Simulation summary

Ru-Al compound Ru<sub>2</sub>Al<sub>3</sub> [No. 139], (001) face, 14.3 Å thick layer; DFT-PBEsol; mean distance to the closest neighbouring atom 2.518 Å; height difference between the highest and lowest nuclei in the film 12.50 Å; minimum interatomic distance 2.467 Å
CoMnCTe [Pmn21], (100) surface, 8.8 Å film; DFT-PBEsol; mean distance to the closest neighbouring atom 2.012 Å; height difference between the highest and lowest nuclei in the film 8.130 Å; minimum interatomic distance 1.800 Å
Ti-Ga compound Ti<sub>2</sub>Ga [No. 194], (10-10) face, 7.7 Å thick layer; DFT-PBEsol; mean distance to the closest neighbouring atom 2.571 Å; height difference between the highest and lowest nuclei in the film 6.460 Å; minimum interatomic distance 2.545 Å
PbO-type FeTe, 2D slab, N = 2 layers; rev-vdW-DF2; mean distance to the closest neighbouring atom 2.559 Å; thickness excluding van der Waals radii 10.25 Å; mean spacing of neighbouring layers 6.554 Å
(110) ordered Sn<sub>0.5</sub>Ge<sub>0.5</sub>O<sub>2</sub> surface [No. 109], 4.6 Å thick layer; DFT-PBEsol; mean distance to the closest neighbouring atom 1.881 Å; height difference between the highest and lowest nuclei in the film 4.313 Å; minimum interatomic distance 1.826 Å
(001) bcc Fe surface [No. 229], 4.2 Å thick layer; DFT-PBE; mean distance to the closest neighbouring atom 2.456 Å; height difference between the highest and lowest nuclei in the film 2.824 Å; minimum interatomic distance 2.456 Å
(10-10) C14 VBe<sub>2</sub> surface [No. 194], 11.3 Å thick layer; DFT-PBEsol; mean distance to the closest neighbouring atom 2.208 Å; height difference between the highest and lowest nuclei in the film 9.977 Å; minimum interatomic distance 2.087 Å
ScGaN2 [Fd-3m], (001) surface, 6.5 Å film; DFT-PBEsol; mean distance to the closest neighbouring atom 2.132 Å; height difference between the highest and lowest nuclei in the film 4.397 Å; minimum interatomic distance 2.107 Å